Computed values

Task: estimate the r²SCAN+U result for monoclinic VBF5 (C2/c).
Answer: unsigned quadrupole coupling constant (QCC) of B 0.048 MHz and frequency of the uppermost B NQR line 0.025 MHz

Task: estimate the r²SCAN shifted to the HSE06 gap result for rhombohedral RuUH6 (R-3m).
Answer: calculated absorption onset energy minus bandgap 0.18 eV, energy at which direct absorption first reaches 10 per micrometre 2.91 eV, 589 nm absorption coefficient due to k-conserving transitions 0.00 per μm and ideal PCE at 0.5 μm absorber thickness (direct transitions only) 12.2 %

Q: What does r²SCAN give for monoclinic HgPbCaO4 (P2/m)?
A: The NN Pb–O separation is 2.14 Å, the NN Hg–O separation is 2.30 Å and the NN Ca–O separation is 2.33 Å.

Q: What does r²SCAN+rVV10 give for monoclinic Y6Sb2AsTe3 (C2/m)?
A: The DOS at EF is 0.34 per eV per atom.